anatase titanium dioxide (I4₁/amd), Fe replacing Ti (Fe_Ti), total spin moment of 3 μB in the +1 charge state and 4 μB in the 0 charge state / r²SCAN + one-dimensional multiphonon theory with HSE06 coupling (remark: the same atoms are lower as another defect; the host also self-traps holes; from an extrapolated curve; such values missed their lab check badly, and real capture can be far faster) / direct multiphonon capture cross-section at 300 K (hole capture at charge 0): 9.4e-17 cm²
rutile tin dioxide (P4₂/mnm), Ga replacing Sn (Ga_Sn), total spin moment of 1 μB in the 0 charge state and 0 μB in the -1 charge state / HISS (remark: such values missed their lab check) / vertical emission energy if radiative (electron capture at charge 0): 1.23 eV / vertical photoionization energy (hole release from charge 0): 2.82 eV